- Zr₆IrSn₂ [P6̄2m]: MVS density of states within about 0.4 eV of the Fermi level 0.834 states/eV per atom
- Y₃Zr₃TaN₈ [R3̄m], Hf_Zr, 1 in every 12 substituted: HSE substitution energy 0.0 eV
- MgO [Fm-3m], Rh substituting for Mg, 1 in 27: DFT-LDA net spin moment of the cell 1 μB, largest spin moment on one atom 0.724 μB
- AuAg₂ [Fddd], Zn_Ag (next to 8 Ag and 4 Au), 1 in every 16 substituted: r2SCAN+SOC density of states within about 0.4 eV of the Fermi level 0.274 states/eV per atom
- Ti₃MoC₄ [R3̄m], (112̄0) face, t_film = 4.6 Å: r²SCAN mean distance to the nearest neighbour 2.095 Å, distance between the film's outermost nuclei 3.156 Å, shortest distance between two atoms 2.033 Å
- Cu2Bi2HfO4SeS [Cmcm]: SevenNet-l3i5 (machine-learned potential) highest zone-centre vibration of the computed cell 597.1 cm⁻¹
- Ba₂PtPdGa₆ [R3̄m]: optPBE-vdW (remark: doubtful: it includes the strain energy of another functional's geometry) energy of formation -0.5 eV per atom
- HgZn₂SeTe₂ [Pm], V_Te⁰ (site 2 of 4), periodic cell with 24 atoms: optB88-vdW computed widest gap near the Fermi level 0.413 eV, computed gap between filled and empty levels 0.413 eV
- Cd4Zn4S5Te3 [P3m1], Br substituting for S (site 5 of 5), 1 in 15: r2SCAN+rVV10 (remark: doubtful) net spin moment of the cell 0.333 μB, largest spin moment on one atom 0.020 μB
- ordered BeHg₀.₅Zn₀.₅Se₀.₅Te₁.₅ [Pmm2]: GGA-PBEsol (remark: doubtful) mean electronic relative permittivity 9.302, long-wavelength refractive index (mean over directions) 3.050
- Hf3FeCo2 [P-3m1], neutral Hf-on-Fe antisite, 36-atom cell: GGA-PBEsol density of states within about 0.4 eV of the Fermi level 0.834 states/eV per atom, spin polarisation near the Fermi level 6.03 %, net spin moment of the cell 8.764 μB, largest spin moment on one atom 0.839 μB
- Ga₂SbBi [P4̄m2], Ga_Sb⁰, periodic cell with 32 atoms: r²SCAN mean outward shift of the defect site's first shell of neighbours -0.190 Å, largest shift of a host atom 0.195 Å
- Sn3SiSe6O2 [C222]: r²SCAN mean distance from Se to its nearest neighbour 2.503 Å
- vanadium diselenide [P6̄m2], atomically thin sheet, layer count 1: HSE06+D3 net moment 0.3 μB per atom
- lithium oxide [P4₂/mnm], (1 0 1) face, t_film = 10.0 Å: HSE computed smallest direct gap 4.125 eV
- InCu3O2 [Cmce], (110) surface, 11.4 Å film: GGA-PBEsol surface energy 0.6 J/m²